Simulation summary

At the r2SCAN level, W on In's site near the interface of amorphous HfO2 on amorphous In3GaZn2O8 (0.7 Å into the amorphous In3GaZn2O8 from interface 2, at a site bonded to 6 O) (remark: one site in one model; one charge is only metastable; includes a wider rearrangement of the stack; not converged with the cell's size) shows a thermodynamic transition level ε(+3/+2) relative to the valence band maximum of amorphous In₃GaZn₂O₈ of 2.94 eV and a thermodynamic transition level ε(+3/+1) relative to the valence band maximum of amorphous In₃GaZn₂O₈ of 2.18 eV.

According to HSE06, substitutional nitrogen (N_O) near the interface in an amorphous Al₂O₃-on-In₃GaZn₂O₈ stack, both layers amorphous (site in the amorphous In₃GaZn₂O₈ film, 0.1 Å off interface 1, bonds to 1 aluminum, 1 gallium and 1 indium) (remark: one site in one model; the glass itself may hold the carrier; includes a wider rearrangement of the stack; not converged with the cell's size; an unsure charge correction; its depth differs with its charge; this method missed its lab check) has a thermodynamic transition level ε(+4/+3) relative to the valence band maximum of amorphous In₃GaZn₂O₈ of 1.96 eV, an E_CBM(a-In₃GaZn₂O₈) − ε(+4/+3) of 0.30 eV, a thermodynamic transition level ε(+4/+3) relative to the valence band maximum of amorphous Al₂O₃ of 1.79 eV and an E_CBM(a-Al₂O₃) − ε(+4/+3) of 3.65 eV.